IGZO (space group P2/m), Hg_Ga, Ga and Zn ordered in rows, charge 0, spin 1/2, about Cs symmetry, nucleus: Ga with 5 O at 1.90 to 2.02 Å, 1.93 Å from the atom with the most spin by DD-PBE0 on HSE06 geometries (remark: the isotropic part lacks core polarization) => A_iso(⁶⁹Ga) -42.9 MHz, Ga-69 dipolar hyperfine constant A_dip (A∥ = A_iso + 2A_dip) -0.40 MHz
hexagonal gallium nitride, Ti_Ga, charge 0, spin 1/2, about Cs symmetry, nucleus: Ga with 4 N at 1.93 to 1.95 Å, 3.23 Å from the atom with the most spin, mean of 2 alike by DD-PBE0 on HSE06 geometries (remark: the isotropic part lacks core polarization) => A_iso(⁶⁹Ga) 67.7 MHz, Ga-69 dipolar hyperfine constant A_dip (A∥ = A_iso + 2A_dip) 2.38 MHz
monoclinic gallium oxide, N_O–V_O center, charge +2, spin 1/2, on the O site with 4 Ga at a mean 2.01 Å and the O site with 3 Ga at a mean 1.87 Å, about C1 symmetry, nucleus: Ga with 4 O at 1.85 to 2.08 Å and 1 N at 1.93 Å, 1.93 Å from the atom with the most spin by DD-PBE0 on HSE06 geometries (remark: the isotropic part lacks core polarization) => A_iso(⁶⁹Ga) -127 MHz, Ga-69 dipolar hyperfine constant A_dip (A∥ = A_iso + 2A_dip) 3.72 MHz
cubic gallium phosphide, O_P, charge 0, spin 1/2, about C3v symmetry, nucleus: Ga with 3 P at 2.36 Å, with the most spin by DD-PBE0 on HSE06 geometries (remark: the isotropic part lacks core polarization) => A_iso(⁶⁹Ga) 1468 MHz, Ga-69 dipolar hyperfine constant A_dip (A∥ = A_iso + 2A_dip) 74.0 MHz